DFT results

Task: estimate the r2SCAN+rVV10 result for tetragonal CaAl2Se4 (I422).
Answer: bulk modulus 40 GPa